Calculated properties

crystal & symmetry & theory & r²SCAN energy gap without spin-orbit interaction [eV] & experimental value \\
\hline
Rb2LiInH6 & #225 & r2SCAN & 1.58 & - \\
C20H24 & #148 & r2SCAN & 4.64 & - \\
KVO2(SeO4)·H2O & #14 & r2SCAN & 3.14 & - \\
InF3 & #62 & r2SCAN & 5.14 & InF3 (R-3c): band gap = 8.2 eV \\
TlCaInCl6 & #163 & r2SCAN & 3.62 & - \\
C12H12CrO6 & R3c & r2SCAN & 3.68 & - \\
C8H20Br2N2 & #14 & r2SCAN & 5.48 & - \\
CsYCdTe3 & #63 & r2SCAN & 1.89 & - \\
LiBC2O4F2·2H2O & P21/c & r2SCAN & 3.77 & - \\
C13H16N4O7 & #2 & r2SCAN & 3.36 & - \\
AgGaSiO4 & #82 & r2SCAN & 2.26 & - \\
AgZn2F5 & #63 & r2SCAN & 1.88 & - \\
Ac2HgF8 & #12 & r2SCAN & 4.05 & - \\
CsGaI4 & I-4 & r2SCAN & 2.98 & - \\
CsRh2F7 & C2/c & r2SCAN & 1.32 & - \\
C15H14FNO2 & C2 & r2SCAN & 2.74 & - \\